Calculated properties

monoclinic Li2Co5O8 [C2/m, no. 12] by r²SCAN+U => ρ 5.52 g/cc, E_compound − E_competing phases 64 meV per atom
orthorhombic Ba3In2O4S2 [Amm2, no. 38] by r²SCAN+rVV10 => ρ 5.19 g/cc, cohesion energy 4.87 eV atom⁻¹
orthorhombic BaIn2 [Imma, no. 74] by r2SCAN => ρ 6.23 g/cc, E_compound − E_competing phases -74 meV per atom, cohesion energy 2.93 eV atom⁻¹, DOS at E_F 0.19 per eV per atom
KAl2H7 [P4/mmm] by PBEsol => ρ 1.51 g/cc
cubic Ba2YPaO6 [Fm-3m, no. 225] by r2SCAN => ρ 6.73 g/cc, E_compound − E_competing phases 33 meV per atom, cohesion energy 6.77 eV atom⁻¹
tetragonal LiAgTe [I4/mmm, no. 139] by r²SCAN+rVV10 => ρ 4.15 g/cc, E_compound − E_competing phases 216 meV per atom, cohesion energy 2.85 eV atom⁻¹
tetragonal MnCo2PdN [P4_2/mmc, no. 131] by r2SCAN => ρ 8.53 g/cc, E_compound − E_competing phases 53 meV per atom, cohesion energy 4.52 eV atom⁻¹, DOS at E_F 0.33 per eV per atom
monoclinic Ta4Nb2N3 [C2/m, no. 12] by r2SCAN => ρ 13.16 g/cc, E_compound − E_competing phases -4 meV per atom, cohesion energy 7.61 eV atom⁻¹, DOS at E_F 0.34 per eV per atom
orthorhombic MgMnS2 [Pmma, no. 51] by r²SCAN+rVV10 => ρ 3.44 g/cc, E_compound − E_competing phases 31 meV per atom, cohesion energy 4.23 eV atom⁻¹
rhombohedral Tb2Rh3Cu [R-3m, no. 166] by r2SCAN => ρ 11.11 g/cc, E_compound − E_competing phases 10 meV per atom, DOS at E_F 0.76 per eV per atom
orthorhombic Mg4CdPb [Amm2, no. 38] by r2SCAN => ρ 5.02 g/cc, E_compound − E_competing phases 79 meV per atom, cohesion energy 1.84 eV atom⁻¹, DOS at E_F 0.363 per eV per atom
orthorhombic Co3NiB4 [Pmm2, no. 25] by r2SCAN => ρ 7.52 g/cc, cohesion energy 5.71 eV atom⁻¹, DOS at E_F 0.437 per eV per atom
orthorhombic LaHf3N5 [Cmcm, no. 63] by PBE => ρ 10.31 g/cc, E_compound − E_competing phases -93 meV per atom, cohesion energy 7.15 eV atom⁻¹
Mn2O3 [C2/c] by r²SCAN+U+rVV10 => ρ 5.11 g/cc, E_compound − E_competing phases 32 meV per atom; vs lab value: Mn2O3 (phase not stated): density = 4.89 g/cm³ (298 K)
cubic K2TlSb [Fm-3m, no. 225] by r²SCAN+rVV10 => ρ 4.91 g/cc, E_compound − E_competing phases 120 meV per atom, cohesion energy 2.10 eV atom⁻¹
rhombohedral CrI3 [R-3, no. 148] by r²SCAN+rVV10 => ρ 5.27 g/cc, E_compound − E_competing phases -200 meV per atom, cohesion energy 2.67 eV atom⁻¹; vs lab value: CrI3 (phase not stated): density = 5.32 g/cm³ (298 K), cohesive energy = 2.39 eV per atom (heats of formation)
Ca4Cu3Zn2P5 [P63/mmc] by r2SCAN => ρ 4.07 g/cc, E_compound − E_competing phases 0 meV per atom, cohesion energy 3.79 eV atom⁻¹
tetragonal FeCoB [P4/mbm, no. 127] by r2SCAN => ρ 7.84 g/cc, E_compound − E_competing phases 48 meV per atom, cohesion energy 5.40 eV atom⁻¹, DOS at E_F 0.68 per eV per atom
triclinic NiFeF7 [P-1, no. 2] by r2SCAN => ρ 3.89 g/cc, E_compound − E_competing phases 52 meV per atom, cohesion energy 3.75 eV atom⁻¹
monoclinic Fe2O(AsO4) [C2/m, no. 12] by r2SCAN => ρ 4.30 g/cc, E_compound − E_competing phases 68 meV per atom, cohesion energy 4.77 eV atom⁻¹
NpPd2Ge2 [P4/nmm] by PBEsol => ρ 11.00 g/cc, DOS at E_F 1.61 per eV per atom
CsAgNd2Te4 [Cmcm] by PBE => ρ 5.83 g/cc, E_compound − E_competing phases 11 meV per atom
monoclinic Sr2ZrCl8 [P2_1/c, no. 14] by r²SCAN+rVV10 => ρ 2.87 g/cc, cohesion energy 4.39 eV atom⁻¹
ilmenite-type MnSnO3 [R-3] by r²SCAN+U => ρ 6.08 g/cc, E_compound − E_competing phases 1 meV per atom
orthorhombic LaPtGe [Pnma, no. 62] by r2SCAN => ρ 10.32 g/cc, E_compound − E_competing phases 62 meV per atom, cohesion energy 5.64 eV atom⁻¹, DOS at E_F 0.76 per eV per atom
LiFeO2 [I-42d] by r2SCAN => ρ 3.63 g/cc, E_compound − E_competing phases 8 meV per atom, cohesion energy 4.91 eV atom⁻¹; vs lab value: LiFeO2 (cubic, Fm-3m): density = 4.368 g/cm³ (single crystal)
tetragonal NdCoGe [P4/nmm, no. 129] by r2SCAN => ρ 7.58 g/cc, E_compound − E_competing phases 27 meV per atom, DOS at E_F 0.37 per eV per atom
Ca2(CN2)Cl2 [C2/m] by r2SCAN => ρ 2.48 g/cc, E_compound − E_competing phases -21 meV per atom, cohesion energy 5.20 eV atom⁻¹
tetragonal Mn2Pd5Ge [P4/mmm, no. 123] by PBE => ρ 9.82 g/cc, E_compound − E_competing phases 42 meV per atom, cohesion energy 4.09 eV atom⁻¹, DOS at E_F 0.26 per eV per atom
rhombohedral Cs3Mo2Cl9 [R3m, no. 160] by r²SCAN+rVV10 => ρ 3.80 g/cc, E_compound − E_competing phases -54 meV per atom, cohesion energy 3.70 eV atom⁻¹
monoclinic Cu2SiSe3 [Cc, no. 9] by r²SCAN+rVV10 => ρ 5.32 g/cc, E_compound − E_competing phases 16 meV per atom, cohesion energy 3.87 eV atom⁻¹; vs lab value: density = 5.237 g/cm³ (β, monoclinic, X-ray density)
rhombohedral RbMnCl4 [R-3, no. 148] by r2SCAN => ρ 2.80 g/cc, E_compound − E_competing phases 26 meV per atom, cohesion energy 3.22 eV atom⁻¹